{"formula": "substrate-free ZrO₂ film 6 cation layers thick, cut parallel to the (100) plane of the non-polar Pbcn crystal", "case": "reference cell for hkl: 5.0 × 5.6 × 5.2 Å, O → NH substitutions per face: 1 per 29 Å²", "xc": "r2SCAN+rVV10", "remark": "not checked against measurements; the Pbcn crystal isn't quite a minimum; it may have no barrier to the lower form; only metastable", "interlayer separation Δz between cation planes 1 and 2 (plane 1 at the surface, two-face average) [Å]": 2.252, "interlayer separation Δz between cation planes 2 and 3 (plane 1 at the surface, two-face average) [Å]": 2.593, "interlayer separation Δz between cation planes 3 and 4 (plane 1 at the surface, two-face average) [Å]": 2.409}
{"formula": "a free-standing (001) film of 3 cation layers cut from polar orthorhombic (Pca21) HfO2", "case": "polar axis c, bare", "xc": "r2SCAN+rVV10", "remark": "not checked against measurements; includes the effect of the field from its faces' net charge; it may have no barrier to the lower form; only metastable", "E − E_min (E_min: lowest energy found for this film) [meV per cation]": 459}
{"formula": "an O vacancy holding one H in amorphous In-Hf oxide (In:Hf = 5:1)", "case": "Fermi level at the conduction band minimum, against ½O2 and ½H2", "xc": "r2SCAN", "remark": "a learned potential made the glass; not checked against measurements", "root-mean-square deviation of the formation energy from its site average, charge +1 [eV]": 0.38}
{"formula": "a single Pd adatom on Al(100)", "xc": "r2SCAN+rVV10", "distance to the closest Al atom at the transition state for the easiest surface hop [Å]": 2.32, "vertical distance above the clean surface's outermost atom at the saddle of the minimum-barrier hop [Å]": 1.63, "unsigned Hirshfeld spin moment of the adatom in the transition state for the easiest hop [μ_B]": 0.00}
{"formula": "Mo₃Si (trimolybdenum silicide)", "sg": "Pm-3n, #223", "case": "random distribution of interstitial oxygen, concentration of 6.2 per 100 host sites, no thermal vibrations, isotropic average", "xc": "LDA + Kubo-Greenwood on PBEsol geometries", "remark": "not checked against measurements; the interstitials may not be on their most stable site; another site could change it twofold or more; not fully relaxed", "ρ_res [μΩ cm]": 70.4, "residual resistivity per unit defect concentration [μΩ cm per % of sites]": 11}
{"formula": "nitrogen dangling bond with three Ga neighbours plus an added F atom, near the interface of an Al₂O₃ on Al₀.₂₅Ga₀.₇₅N(0001) stack", "case": "1.2 Å inside Al₀.₂₅Ga₀.₇₅N from interface 2, Al₂O₃/Al₀.₂₅Ga₀.₇₅N on the (000-1) N face", "xc": "HISS", "remark": "one site in one model; the site was built around H, so may be tight; a lower structure may be missing; not checked against measurements", "E_b(F) at constant q = 0 (vs. free F atom, E_b > 0 means bound) [eV]": 2.54, "F binding energy E_b (free-atom reference, E_F at the Al₀.₂₅Ga₀.₇₅N VBM, positive = bound) [eV]": 2.54}
{"formula": "bare AlAs(110)", "case": "reaction Mg (adatom) + Al (top layer) → Mg (top layer) + Al (adatom) (an adatom's exchange into the top layer), lateral cell area of 1.36 nm²", "xc": "rev-vdW-DF2//r2SCAN+rVV10", "remark": "not checked against measurements", "activation energy [eV]": 1.38}
{"formula": "the gas-phase ion-pair formation e⁻ + Ta(CH2SiMe3)Cl4 → TaCl4⁻ + CH2SiMe3⁺ (rearranged) + e⁻", "xc": "r2SCAN-D4//ωB97X-D3(BJ)", "remark": "not checked against measurements; a ground state's spin is unsure", "thermodynamic energy threshold E_thr at 0 K [eV]": 7.36}